Computed values

| Compound | Symmetry | System | Method | Result |
|---|---|---|---|---|
| Cr2FeRuN | No. 123 | biaxially strained by +2% in the (110) plane | PET-OMat-S (machine-learned potential) | energy relative to the unstrained structure 10.76 meV/atom; direction-averaged in-plane stress σip (positive for tension) 7.529 GPa |
| SnSiO4 | Cc | - | r2SCAN | calculated lowest direct bandgap 3.475 eV |
| CaPbF4 | No. 166 | - | PBEsol | hole effective mass (harmonic mean over directions) 5.188 m₀ |
| Ti3Cr2Mn7 | P-3m1 | - | PBE | cell length a 4.743 Å; c-axis length 7.780 Å |